[r2SCAN+rVV10] free-standing (110) slab of tetragonal (P42/nmc) ZrO2 with 6 cation layers, indices for (a, b, c) = (3.6, 3.6, 5.2) Å, 1 HCl(ads) per 26 Å² on each side (remark: not checked against measurements; it may have no barrier to the lower form; only metastable): diagonal component of the surface stress tensor along the 5.08 Å cell edge (tension positive) = -3.46 N/m, surface stress τ transverse to the 5.08 Å unit-cell edge (τ > 0 tensile) = -2.24 N/m, absolute off-diagonal component of the surface stress tensor, with one axis along the 5.08 Å cell edge = 0.02 N/m